Simulation summary

- metallic rhodium (Rh) in Fm-3m, substitutional-interstitial Cu-O pair (Cu on the Rh site), 108-site supercell, pair separation 4.20 Å, 1 common host neighbor, O coordinated by 4 Rh: r2SCAN shortest O-Rh distance 1.92 Å